DFT results

## amorphous InGaZnO4 (cooled at 3 K/ps), O atom (neighbours Ga at 2.00 Å (which has 5 O), Zn at 2.10 Å (4 O), In at 2.14 Å (5 O), In at 2.43 Å (6 O); 1.91 Å from the defect) at an O vacancy (charge +2; the missing O was bonded to 2 In and 2 Ga; nearest metals Ga at 2.0 Å, Ga at 2.3 Å, In at 2.5 Å, In at 2.5 Å and Ga at 3.0 Å)
r2SCAN with half a core hole results
remark: such values missed their lab check; a learned potential made the glass
shift of the onset of the O K-edge absorption (relative to the same atom without the defect): 0.04 eV
shift of the centroid of the O K-edge absorption (relative to the same atom without the defect): -0.12 eV

## amorphous indium gallium oxide with an atomic In:Ga ratio of 3:1, O atom (of a hydroxyl; neighbours Ga at 1.94 Å (which has 4 O), In at 2.29 Å (5 O), In at 2.35 Å (6 O); H at 0.978 Å; 0.98 Å from the defect) at interstitial H (charge +1; as a hydroxyl; nearest metals Ga at 2.4 Å, In at 2.6 Å, In at 2.7 Å, In at 3.4 Å and In at 3.6 Å)
r2SCAN with a full core hole results
remark: such values missed their lab check; a learned potential made the glass
shift of the onset of the O K-edge absorption (relative to the same atom without the defect): 2.09 eV
shift of the centroid of the O K-edge absorption (relative to the same atom without the defect): 0.86 eV

## a-InGaZnO (In:Ga:Zn = 1:1:2), O atom (of a hydroxyl; neighbours Zn at 1.98 Å (which has 5 O), Zn at 2.05 Å (4 O), In at 2.33 Å (6 O); H at 1.002 Å; 1.0 Å from the defect) at interstitial H (charge +1; as a hydroxyl; nearest metals Zn at 2.2 Å, Zn at 2.4 Å, Zn at 2.5 Å, Ga at 2.5 Å and In at 2.7 Å)
r2SCAN with half a core hole results
remark: such values missed their lab check; a learned potential made the glass
shift of the onset of the O K-edge absorption (relative to the same atom without the defect): 1.99 eV
shift of the centroid of the O K-edge absorption (relative to the same atom without the defect): 1.16 eV

## a-InGaZnO (In:Ga:Zn = 2:3:1), O atom (neighbours Ga at 1.81 Å (which has 4 O), Ga at 1.85 Å (3 O), In at 2.24 Å (6 O); 3.26 Å from the defect) at an O vacancy (charge 0; the missing O was bonded to 1 In and 2 Ga; nearest metals Ga at 1.7 Å, Ga at 1.8 Å, In at 2.6 Å, In at 3.2 Å and Zn at 3.5 Å)
r2SCAN with half a core hole results
remark: such values missed their lab check; a learned potential made the glass
shift of the onset of the O K-edge absorption (relative to the same atom without the defect): -0.49 eV
shift of the centroid of the O K-edge absorption (relative to the same atom without the defect): 0.25 eV